DFT results

TaIrSi in Pnma | DFT-r2SCAN | energy given off on taking up N2: 3.17 eV per molecule | mass that the first step takes up as N2: 7.0 %
YSc2Al in Immm | DFT-r2SCAN | energy given off on taking up N2: 9.59 eV per molecule | mass that the first step takes up as N2: 4.5 %
HfMnSi (hafnium manganese silicide) in Pnma, orthorhombic | DFT-r2SCAN | energy given off on taking up N2: 4.77 eV per molecule | mass that the first step takes up as N2: 3.8 %
B19 Mg0.5Cd0.5 | DFT-r2SCAN | energy given off on taking up N2: 4.00 eV per molecule | mass that the first step takes up as N2: 4.6 %
L21 Ni2TaGa | DFT-r2SCAN | energy given off on taking up N2: 4.37 eV per molecule | mass that the first step takes up as N2: 2.9 %
intermetallic Mn5Co in Cmmm, orthorhombic | DFT-r2SCAN | energy given off on taking up N2: 3.10 eV per molecule | mass that the first step takes up as N2: 3.1 %
TaRu3 in P-6m2 | DFT-r2SCAN | energy given off on taking up N2: 3.30 eV per molecule | mass that the first step takes up as N2: 2.9 %
intermetallic Li3CaGa2 in C2/m, monoclinic | DFT-r2SCAN | energy given off on taking up N2: 5.38 eV per molecule | mass that the first step takes up as N2: 2.3 %
Sc4Pd7Ge6 (scandium palladium germanide) in Im-3m, cubic | DFT-r2SCAN | energy given off on taking up N2: 4.55 eV per molecule | mass that the first step takes up as N2: 4.1 %
intermetallic YZnSn2 in P4/nmm, tetragonal | DFT-r2SCAN | energy given off on taking up N2: 3.89 eV per molecule | mass that the first step takes up as N2: 3.2 %